First-principles data

| Compound | Symmetry | Case | Functional | Remark | Result | observed |
|---|---|---|---|---|---|---|
| K8ZnTe2Se4 | I-4 | - | r2SCAN meta-GGA | - | calculated E_P at the smallest direct gap 0.03 eV | - |
| zinc-blende ZnS | F-43m, No. 216 | - | HSE06 hybrid DFT | - | formation enthalpy -0.97 eV per atom | formation enthalpy -49.2 kcal/mol (zinc blende, 298 K) |
| MgBe7O8 | P3m1, No. 156 | - | r2SCAN meta-GGA | - | mean atomic volume 7.4 Å^3/atom | - |
| Rb4Re2O9 | C2, No. 5 | - | r2SCAN meta-GGA | - | G 14 GPa; Young modulus 35 GPa | - |
| Al2O3 | C2/m, No. 12 | - | r2SCAN meta-GGA | - | static dielectric constant 7.9 | Al2O3 (R-3c): static permittivity 9.4 (alumina substrate ceramic) |
| Nb5P3 | I4/mcm, No. 140 | spin-orbit: if heavy | r2SCAN with the coupling to phonons | - | Sommerfeld coefficient γ (r2SCAN, SOC-corrected where applicable) 24.82 mJ/(mol K²) | - |
| SmMoO3 | R-3, No. 148 | - | r2SCAN+U | - | K_0 157 GPa | - |
| CuS2 | P-421m, No. 113 | - | rev-vdW-DF2 | - | calculated VBM–CBM gap 0.00 eV | CuS2 (pyrite, Pa-3): band gap 0 eV (a metal, no gap) |
| zinc-blende MgSe | F-43m, No. 216 | temperature: 300, grain: 20 | r2SCAN meta-GGA | - | c-axis lattice thermal conductivity at 300 K from the Boltzmann transport equation with r2SCAN 26.87 W m-1 K-1 | - |
| KAs8O12(AsF6) | Pmmm, No. 47 | - | HSE06 hybrid DFT | without LO-TO splitting | maximum zone-center phonon frequency (no LO-TO splitting) 846 cm^-1 | - |
| HfSe3 | P21/m, No. 11 | - | optB86b-vdW | - | mean atomic volume 23.4 Å^3/atom | - |
| ordered Ga0.25Al0.75As | P63mc, No. 186 | - | TASK | - | calculated difference between the minimum direct gap and the fundamental gap with the TASK functional 0.00 eV | - |